Calculations on Li9Fe3O2F14 (P-1) with r2SCAN+U yield an O-site Vzz of -3.03 ×10²¹ V/m², an EFG asymmetry parameter η at the O site of 0.62, an absolute value of eQV_zz/h at the oxygen nucleus of 1.88 MHz and a frequency of the uppermost O NQR line of 0.529 MHz. Calculations on NP₂Ti₆ (C2/m) with DFT-r2SCAN yield a Ti 3d orbital occupancy per atom of 2.9, a normalized first moment of the occupied Ti 3d projected density of states about EF of -1.86 eV, a P 3p orbital occupancy per atom of 3.8, a normalized first moment of the occupied P 3p projected density of states about EF of -4.37 eV, a N 2p orbital occupancy per atom of 4.1 and a normalized first moment of the occupied N 2p projected density of states about EF of -5.22 eV. Calculations on Y2Ag3ScS6 (C2/m) with DFT-r2SCAN yield an energy offset between the first and second valence bands of 0.24 eV. With DFT-r2SCAN, we obtain for ordered Ba₀.₅Sr₀.₅Au (Amm2) a R at λ = 450 nm of 31 %, a R at λ = 550 nm of 34 %, a R at λ = 633 nm of 54 % and a R at λ = 650 nm of 57 %. With r2SCAN+SOC, we obtain for CuO₈P₃ (C2/m) a spin splitting ΔEVB of 0.00 meV, a valence-band spin-splitting strength αv of 0.00 eV Å, a conduction-band spin splitting of 0.00 meV and a SOC-induced spin-splitting parameter α (conduction band) of 0.00 eV Å. Calculations on Sc3Zr4TaN8 (R-3m) with DFT-r2SCAN yield an ε″ (interband, 3 eV) of 1.5 and an ε″ (interband, 5 eV) of 5.4. Calculations on AlInSe₅Sr₂ (Cmc2₁) with r2SCAN+SOC yield a spin splitting ΔEVB of 13 meV, a valence-band spin-splitting strength αv of 0.34 eV Å, a conduction-band spin splitting of 0.00 meV and a SOC-induced spin-splitting parameter α (conduction band) of 0.09 eV Å. Calculations on AuPtZnZr (F-43m) with DFT-r2SCAN yield a color coordinate L* of 71, an a* of -2, a CIELAB yellow-blue coordinate b* of 8 and a C* of 9. Calculations on Al₅Cu₆Mg₂ (Pm-3) with DFT-r2SCAN (remark: metallic, and in good metals electrons carry most of the heat) yield a ratio of bulk to shear moduli (K/G) of 1.65, a longitudinal sound velocity of 6.31 km/s, a vt of 3.65 km/s, a mean acoustic wave velocity of 4.05 km/s, a Debye characteristic temperature of 499 K and a minimum lattice thermal conductivity of 1.3 W/m·K. With DFT-r2SCAN, we obtain for Pt₃RuSc₄ (I4/mmm) a 400–700 nm absorption cross section per volume of a sphere in water in the small-particle limit of 24 μm²/μm³ and a 700–1350 nm absorption cross section per volume of a sphere in water in the small-particle limit of 5.4 μm²/μm³. With DFT-r2SCAN, we obtain for Al₂C₂NbZr₃ (P3m1) a mean interband ε″ (800–2500 nm) of 28. Calculations on Na2Pb2MgO6 (C2/m) with DFT-r2SCAN yield an E_f of -1.59 eV per atom. With DFT-r2SCAN, we obtain for AgCa₄Pd₂Pt (R-3m) a R at λ = 450 nm of 53 %, a R at λ = 550 nm of 65 %, a R at λ = 633 nm of 74 % and a R at λ = 650 nm of 74 %. With DFT-r2SCAN, we obtain for SrCu3 (P63/mmc) an average Bader charge of Sr of 1.35 e and an average Bader charge of Cu of -0.45 e. Calculations on In₅Sr (P6/mmm) with DFT-r2SCAN yield a maximum ρλ over the transport axes of 20.5 ×10⁻¹⁶ Ω m². Calculations on AgVO2F2 (P21/m) with DFT-r2SCAN yield a me*[010] of 0.92 m₀ and an electron effective mass me* along the a direction of 8.5 m₀. Calculations on GaSbTe₂Y₄ (P2/m) with r2SCAN+rVV10 yield a C11 of 107 GPa, a C12 of 36.9 GPa, a C13 of 41.4 GPa, a C22 of 99.9 GPa, a C23 of 48.3 GPa and a C33 of 97.6 GPa. Calculations on BaPd2In (R-3m) with DFT-r2SCAN (remark: metallic, and in good metals electrons carry most of the heat) yield a ratio of bulk to shear moduli (K/G) of 2.55, a longitudinal sound velocity of 3.29 km/s, a vt of 1.67 km/s, a mean acoustic wave velocity of 1.87 km/s, a Debye characteristic temperature of 188 K and a minimum lattice thermal conductivity of 0.42 W/m·K. Calculations on Au₆Cu₆La (Immm) with DFT-r2SCAN yield a La 5d orbital occupancy per atom of 2.3, a normalized first moment of the occupied La 5d projected density of states about EF of -3.62 eV, a La 4f orbital occupancy per atom of 0.2, a normalized first moment of the occupied La 4f projected density of states about EF of -2.89 eV, a Cu 3d orbital occupancy per atom of 9.8 and a normalized first moment of the occupied Cu 3d projected density of states about EF of -2.71 eV. Calculations on Ba₂S₆ScU (P2₁/c) with r2SCAN+rVV10 yield a Ba-site Vzz of -3.95 ×10²¹ V/m², an EFG asymmetry parameter η at the Ba site of 0.88, an absolute value of eQV_zz/h at the barium nucleus of 22.5 MHz, a frequency of the uppermost Ba NQR line of 12.6 MHz, a Sc-site Vzz of 0.34 ×10²¹ V/m² and an EFG asymmetry parameter η at the Sc site of 0.12. With DFT-r2SCAN, we obtain for Co3RuAl4 (P4/mmm) a magnetic moment per atom of 0.00 μ_B/atom. Calculations on CuNiPdPt (I-4m2) with DFT-r2SCAN yield a Ni 3d orbital occupancy per atom of 8.7, a normalized first moment of the occupied Ni 3d projected density of states about EF of -2.14 eV, a Pd 4d orbital occupancy per atom of 9.3, a normalized first moment of the occupied Pd 4d projected density of states about EF of -3.11 eV, a Pt 5d orbital occupancy per atom of 9.1 and a normalized first moment of the occupied Pt 5d projected density of states about EF of -3.30 eV. With DFT-r2SCAN, we obtain for Hg₂La₃ (I4/mmm) a nearest-neighbour La–Hg distance of 3.31 Å. With DFT-r2SCAN, we obtain for MoRu₂V₅ (I4/mmm) an E_f of -0.32 eV per atom. With r2SCAN+U+rVV10, we obtain for C4H8K2N4NiO10 (P21/c) an energy above the convex hull of 329 meV/atom and a crystallographic density Dx of 2.42 g/cm^3. Calculations on UHBrCl (R3m) with DFT-HSE06 yield a calculated energy band gap of 2.33 eV. With r2SCAN+rVV10, we obtain for AgAlTeSe (Cc) an effective mass of electrons of 0.16 m₀. Calculations on PrGdCu2O2Se2 (P4mm) with DFT-r2SCAN (remark: 4f levels left out) yield a calculated energy band gap of 1.79 eV. Calculations on CaIn₆Pd₄ (I-42m) with DFT-r2SCAN yield an absolute value of eQV_zz/h at the palladium nucleus of 71.8 MHz and a frequency of the uppermost Pd NQR line of 19.9 MHz. Calculations on BiCdSe2I (C2/m) with r2SCAN+rVV10 yield an n-type DOS effective mass of 0.59 m₀, an effective conduction band density of states (300 K) of 1.1e+19 cm⁻³, an energy separation between the two lowest conduction bands of 0.40 eV, a mh* of 0.94 m₀, a density-of-states mass md* for holes of 1.1 m₀ and an effective density of states at the valence band edge at room temperature of 3.1e+19 cm⁻³. With DFT-r2SCAN, we obtain for Al₄Ca₃Si₆ (P-3m1) an Al 3p orbital occupancy per atom of 2.0, a normalized first moment of the occupied Al 3p projected density of states about EF of -4.61 eV, a Si 3p orbital occupancy per atom of 3.4 and a normalized first moment of the occupied Si 3p projected density of states about EF of -2.98 eV. With r2SCAN+rVV10 shifted to the HSE06 gap, we obtain for C12H13ClO4 (P-1) a direct-transition absorption onset at α = 1 × 10⁴ cm⁻¹ of 3.87 eV, a calculated absorption onset energy minus bandgap of 0.00 eV, a direct-transition absorption onset at α = 10 × 10⁴ cm⁻¹ of 3.88 eV, a direct contribution to the absorption coefficient at 589 nm of 0.00 per μm and a η_max of an ideal 0.5 μm thick solar cell (direct transitions only) of 0.1 %.